Simulation summary

HfSi5Ge6 (space group Cm) was studied in PBE0@PBE, where its calculated lowest direct band-gap energy E_dir equals 1.604 eV.
Mg₄GeSiO₈ (space group P3m1) (+3% (0001) biaxial strain) was studied in HSE06@PBE, where its calculated lowest direct band-gap energy E_dir equals 5.384 eV.